Simulation summary

With r²SCAN on r²SCAN+rVV10 geometries, we obtain for a surface Rh atom (bonded to 9 Rh, and to C and 2 Co of the adsorbate; level with the adsorbate-free surface's top heavy atom) beside reacted dicobalt hexacarbonyl tert-butylacetylene (split into C10H10Co2O4 (on Rh) and 2 × CO (on Rh)) on bare Rh(111) (coverage 1.01 per nm²) (remark: other products may be lower) a ground-state Bader charge of Rh of -0.05 e and an atoms-in-molecules (AIM) charge on Rh with the core vacancy present and its charge counted of -0.16 e.

Calculations on rutile tin dioxide in P4_2/mnm (directionally averaged) with r²SCAN + Boltzmann transport (3- and 4-phonon scattering) (remark: not checked against measurements) yield a κL (300 K, isotopically pure) of 49.7 W/mK.

Calculations on gaseous TiCl4(OH2)⁺ (doublet, cation of: aquatetrachlorotitanium) with ωB97X-D3(BJ) yield a ZPVE of 0.840 eV, a smallest harmonic wavenumber of 35 cm^-1 and a maximum harmonic vibrational wavenumber of 3862 cm^-1.

Calculations on Al on Si's site next to interstitial Ni in diamond cubic Si in Fd-3m (charge 0, spin 1/2, about Cs symmetry, nucleus: Al with 1 Ni at 2.36 Å and 4 Si at 2.39 to 2.56 Å, part of the defect, 2.36 Å from the atom with the most spin) with HSE06 yield an e²qQ/h of ²⁷Al of 13.4 MHz, an asymmetry of the EFG tensor of 0.52, a Voronoi spin population of the atom of 0.102 electrons, a s-projected spin magnetization within the atom's PAW sphere of 0.001 electrons and a p-orbital spin population in the atom's PAW sphere of 0.033 electrons.

With transition-state theory on optB88-vdW//r²SCAN+rVV10 (no better than guessing on published processes), we obtain for the initial uptake of bis(tert-butylimido)bis(dimethylamido)molybdenum after the inhibitor trimethoxy(propyl)silane (100 Pa; a layer with a one-molecule gap in each cell wherever it stays) on bare TiN(100) versus amorphous SiO2 with 4.1 OH per nm² (precursor at 10 Pa) (remark: r2SCAN+rVV10 missed its lab check on sticking probabilities; first steps on ideal surfaces, not a film's selectivity; one patch of a glass that a learned potential made; the slab has a lower form; this approach missed its lab check on selectivity; uptake on SiO2 may be too high; uptake on TiN(100) may be too high) a base-10 logarithm of the TiN(100)-to-SiO2 uptake rate ratio at 250 °C of 5.4 and a base-10 logarithm of the TiN(100)-to-SiO2 uptake rate ratio at 350 °C of 6.1.

With r²SCAN-D4//ωB97X-D3(BJ), we obtain for gaseous Ru(allyl)I(CO)2 (name: (allyl)dicarbonyliodoruthenium) (remark: not checked against measurements; probably a little low, as the bonds to iodine come out too short) an EA_v of 1.52 eV and a VDE (anion) of 2.70 eV.

With one-shot HSE06 on r²SCAN+rVV10 orbitals and geometries, we obtain for an unsupported (001) nanosheet comprising 6 cationic layers of orthorhombic Pca21-Hf0.5Zr0.5O2 (each surface takes up 1 NH3 per 26 Å² cell, polar direction c, Hf and Zr ordered in alternate layers, face polarities refer to the film as cut) (remark: not checked against measurements) an E(parent bulk) − E(monoclinic P21/c bulk) of 66.7 meV per cation.

Calculations on pašavaite (Pd3Pb2Te2) (r²SCAN geometry, a < c < b setting) with r²SCAN with spin–orbit coupling + Boltzmann transport with a constant relaxation time (remark: the same calculation in r2SCAN missed its lab check on Hall coefficients for a constant mean free path) yield an ordinary Hall coefficient for B ∥ a and ωcτ ≪ 1 at 295 K (RH < 0 for electrons) of 2.54 ×10⁻¹⁰ m³/C, an initial slope dρ_H/dB of the ordinary Hall resistivity for B ∥ b at 295 K (negative if electron-like) of -6.70 ×10⁻¹⁰ m³/C, a weak-field ordinary Hall constant at 295 K for a c-axis field (positive if hole-like) of -4.53 ×10⁻¹⁰ m³/C and an ordinary Hall coefficient R0 in the weak-field limit at 295 K, averaged over directions (negative for electron-like carriers) of -2.90 ×10⁻¹⁰ m³/C.

With HSE06 + Boltzmann transport with a constant relaxation time, we obtain for the calcium germanide CaGe in Cmcm (structure optimized with r2SCAN, axes chosen so that b > a > c) (remark: the same calculation in r2SCAN missed its lab check on Hall coefficients for a constant mean free path; the mean Hall coefficient's sign depends on the scattering that is assumed; so anisotropic that a polycrystal's value can lie far from the mean) an ordinary Hall coefficient for B ∥ a and ωcτ ≪ 1 at 295 K (RH < 0 for electrons) of -6.14 ×10⁻¹⁰ m³/C, an initial slope dρ_H/dB of the ordinary Hall resistivity for B ∥ b at 295 K (negative if electron-like) of 11.1 ×10⁻¹⁰ m³/C, a weak-field ordinary Hall constant at 295 K for a c-axis field (positive if hole-like) of 3.00 ×10⁻¹⁰ m³/C and an ordinary Hall coefficient R0 in the weak-field limit at 295 K, averaged over directions (negative for electron-like carriers) of 2.65 ×10⁻¹⁰ m³/C.

Calculations on the lutetium ruthenium germanide Lu4Ru7Ge6 in Im-3m (r2SCAN-relaxed structure) with HSE06 + Boltzmann transport with a constant relaxation time (remark: the same calculation in r2SCAN missed its lab check on Hall coefficients for a constant mean free path; the mean Hall coefficient's sign depends on the scattering that is assumed) yield an ordinary Hall effect (OHE) coefficient at 295 K (weak field, negative for electrons) of 0.319 ×10⁻¹⁰ m³/C.

Calculations on the cadmium–lanthanum neutral-atom pair in isolation (lowest potential curve found, separated-atom asymptote set to zero) with scalar-relativistic r²SCAN (remark: not checked against measurements) yield an interatomic potential at 0.8 Å of 727.2 eV, an interatomic potential at 0.9 Å of 455.3 eV and an interatomic potential at 1 Å of 285.5 eV.

Calculations on an O atom (bonded to 1 In and 2 Ga; to 1 In, 1 Ga and 1 Zn without the defect; 2.35 Å from the defect) at an O vacancy holding two H (charge +2; as one H on metal and a hydroxyl; the missing O was bonded to 2 In and 2 Zn; nearest metals Zn at 1.7 Å, Zn at 1.9 Å, In at 2.9 Å, In at 3.4 Å and Ga at 3.5 Å) in amorphous InGaZnO4 quenched at 270 K/ps with r²SCAN (remark: such values missed their lab check; a learned potential made the glass; includes a lasting rearrangement of the glass) yield an oxygen-17 quadrupolar coupling C_Q of 5.62 MHz and an asymmetry ηQ of the quadrupole coupling tensor of 0.73.